Simulation summary

crystal  symmetry  system  functional  result  observed
La$_{3}$Ru$_{8}$B$_{6}$  Fmmm, orthorhombic  -  DFT-r2SCAN  net magnetic moment μ 0.00 μ_B/atom  -
Li2BaBi2  I4/mmm  -  HSEsol  calculated density 6.74 g/cc; energy above the convex hull of competing phases 15 meV per atom  -
CaMgGe$_{3}$O$_{8}$  R$\bar{3}$m, rhombohedral  (0001) surface plane  DFT-r2SCAN  ionization potential (IP) 4.53 eV  -
As$_{2}$S$_{3}$  Pnma, orthorhombic  spin polarisation off  r2SCAN+rVV10  theoretical smallest direct band-gap energy E$_{g}$,dir 1.38 eV  As2S3 (phase not stated): smallest direct gap 2.8 eV (single crystal, absorption)